Calculated properties

## α-cristobalite SiO2(101) with 4.9 single silanols per nm², C atom (in a molecule with no bond to the surface; bonded to 3 H and Ga) of intact adsorbed GaMe, coverage 0.61 per nm²
r²SCAN on r²SCAN+rVV10 geometries results
remark: at best metastable, as a reacted form is lower
ground-state QTAIM charge of C: -0.43 e
Bader charge of C with the core hole (hole charge included): -1.19 e
Bader electrons gained by the adsorbate upon core-hole creation (overestimates the charge transfer): 0.14

## Si dangling bond (backed by two Si and one O) with added NH2 near the interface of La-doped HfO2/SiO2 on Si(001), interface 4 (lower Si(001) face in contact with SiO2), 0.4 Å into the Si
r2SCAN results
remark: one site in one model; its depth differs with its charge; this method missed its lab check
N–H separation at charge state 0: 1.009 angstrom
nitrogen–hydrogen harmonic stretching wavenumber, charge state 0: 3589 cm-1
anharmonic ν̃(N–H) stretch, charge state 0: 3445 cm-1
N-D stretch frequency in the harmonic approximation, charge state 0: 2623 cm-1
N-D local vibrational mode (LVM) frequency with anharmonic correction, charge state 0: 2545 cm-1

## Zn-on-Hf substitutional defect near the amorphous HfO2/amorphous InGaZnO4 heterointerface, 1.3 Å into amorphous HfO2 from interface 2, site bonded to 6 O, EF at the VBM of amorphous InGaZnO4, vs hcp Zn and hcp Hf
r2SCAN results
remark: one site in one model; not checked against measurements
formation energy for a defect charge of -1: 10.29 eV
formation energy for a defect charge of -2: 11.36 eV

## zinc-blende SiGe (F-43m), interstitial H next to interstitial O, an ordered alloy, net spin 0 μB at charge +1 and 1 μB at charge 0, in a metastable form at charge 0
HISS results
remark: one charge is never the lowest (negative U); one charge would lose its carrier to a band; depends on the cell's size; such barriers missed their lab check, and real ones can be far lower
ΔEb for electron capture, q = +1 (classical, from potential energy curves along the configuration coordinate): 0.01 eV
non-radiative electron-capture barrier by Marcus theory, starting from charge state +1: 0.01 eV

## indium gallium zinc oxide (P2/m), nitrogen in an interstitial position, Ga and Zn ordered in rows, charge 0, spin 1/2, about Cs symmetry, nucleus: O with 1 N at 1.34 Å and 2 In at 2.15 Å, 1.34 Å from the atom with the most spin
r²SCAN on HSE06 geometries results
Voronoi spin population of the atom: 0.186 electrons

## gold (Fm-3m), freestanding 1.19-nm-thick (111)-oriented thin film, 5 layers of atoms, upper face decorated with ordered chlorine adatoms (6.8 nm⁻²), J ∥ [10-1], T = 300 K
RPBE on rescaled r²SCAN geometries results
remark: not checked against measurements; the adsorbed atoms are so close that they probably repel and overlap
G_ball/W (ΔEF = -0.2 eV): 9.65 G₀/nm
G_ball/W (ΔEF = -0.1 eV): 9.96 G₀/nm
G_ball/W (ΔEF = +0.1 eV): 10.0 G₀/nm
G_ball/W (ΔEF = +0.2 eV): 9.70 G₀/nm

## 4H-carborundum, phosphorus–oxygen defect pair (P_Si–O_i), 4H polytype, charge -1, Cs symmetry, local vibrational mode: the 2nd highest of 5, mostly of atoms other than the defect's O and P, in a phonon gap
HSE06 at r²SCAN's lattice results
remark: its lab check passed, but had no case like this
harmonic wavenumber: 689 cm-1

## SiH2(NEt2)2 adsorbed on bare InP(110), coverage 0.51 × 10¹⁴ cm⁻², molecular state
RPBE-D3//r²SCAN+rVV10 results
remark: the same calculation in r2SCAN+rVV10 missed its lab check
adsorption energy, negative when adsorption is favourable: -0.93 eV

## beta-gallia (C2/m), lead-for-gallium substitution, octahedrally coordinated Ga site, q = +1, defect density 1e20 cm⁻³, without phonon-carrier scattering, orientation-averaged
r²SCAN + T-matrix and Boltzmann transport results
remark: this method missed its lab check on dopants that give free carriers
lattice thermal conductivity at room temperature with defect scattering from the mass difference only: 15.1 W/mK

## undercoordinated As with two Ga neighbours and one As neighbour near the Al2O3/GaAs(001) interface with an As-terminated GaAs, 1.6 Å into the GaAs from interface 2, the lower As-terminated (001) face of GaAs against Al2O3, total charge 0, reaction: among the atoms of As-H + HF, a step that breaks As-H, As-H, Ga-As and Al-F and forms As-As, As-H, Ga-H, Al-F, O-Al and Al-F
HISS results
remark: one path at one site in one model; an end point may not be fully relaxed; not checked against measurements
total-energy change from initial to final state: 0.58 eV

## MgCp2 adsorbed on hydroxylated monoclinic HfO2(001), with 7.6 bridging OH per nm², coverage 0.95 × 10¹⁴ cm⁻², molecular state
ωB97M-V//r²SCAN+rVV10 results
remark: not checked against measurements; partly dissociated, with a bond stretched by over 18%
adsorption energy, negative when adsorption is favourable: -1.31 eV

## a-Ga-Zn-O (cation ratio Ga:Zn = 2:1), Zn atom (bonded to 4 O; 2.65 Å from the defect) at interstitial H (charge -1; as H on metal; nearest metals Ga at 1.7 Å, Ga at 1.8 Å, Zn at 2.7 Å, Zn at 3.0 Å and Ga at 3.1 Å)
r2SCAN results
remark: such values missed their lab check; a learned potential made the glass; usually not the lowest form at this charge
⁶⁷Zn C_Q: 23.4 MHz
asymmetry parameter of the nuclear quadrupole interaction: 0.21

## InAlP2 (P-4m2), rhenium-for-indium substitution
G0W0 from r²SCAN + r²SCAN relaxation energies results
remark: spin-orbit coupling matters here, and is left out; less sure for a partly filled d or f shell; not converged with the cell's size; not checked against measurements
trap level Et − Ev (+1/0): 0.97 eV
trap level Et − Ev (0/−1): 2.02 eV

## wurtzite aluminium nitride (P63mc), germanium–hafnium defect pair (Ge_Al–Hf_Al), charge 0, atom: Ge with 3 N at 1.97 to 1.98 Å, part of the defect
r2SCAN results
Ge Bader charge q (ground state): 1.03 e

## OH/H-terminated Si(100)-(2×1) (one of each per dimer, all OH on the same side of the dimer row), C atom (in COS; bonded to O and S, and to Si of the surface) of reacted COS (inserted into a surface Si-Si bond), coverage = 0.85/nm2
r²SCAN on r²SCAN+rVV10 geometries results
remark: the surface is metastable, as it has a lower form; other products may be lower
ground-state QTAIM charge of C: -0.35 e

## hafnium zirconate (Pc), silver-for-hafnium substitution, M_tot = 2 μ_B at q = +1, M_tot = 1 μ_B at q = 0, metastable state at q = 0
DD-r²SCAN results
remark: the same atoms are lower as another defect; the carrier changes its orbital on the way; the host also self-traps holes; from an extrapolated curve; such barriers missed their lab check, and real ones can be far lower
classical thermal barrier for hole capture from the 1D configuration-coordinate model, starting charge state 0: 0.00 eV